Calculated properties

ordered GeSe0.25S0.75 (P-1), O_S defect, an ordered alloy, on the 2i site with 3 Ge neighbours at a mean 2.43 Å / HSE06 / closest oxygen–germanium distance, charge state 0: 1.98 angstrom / magnitude of the O displacement from its lattice site for defect charge 0: 0.51 angstrom / closest oxygen–germanium distance, charge state -2: 1.83 angstrom / magnitude of the O displacement from its lattice site for defect charge -2: 0.69 angstrom